Simulation summary

Mg2RhAu (P4/mmm)
functional: LDA
remark: doubtful: the cell and its end members may not have kept one structure
enthalpy of mixing ΔH_mix from the Pm-3m end members MgRh and MgAu: -46.85 meV per atom